DFT results

Q: What does AM05 give for Rb2MoBr5I (I4mm)?
A: The net magnetization is 0.2 μB/atom.

Q: What does MS2 give for orthorhombic NbW2Pt2Al4 (C222) (remark: doubtful: the average over energy may be far from the value at the Fermi level itself, and can even change the other way)?
A: The average DOS within approximately ±0.2 eV of the Fermi level is 0.689 states/eV per atom.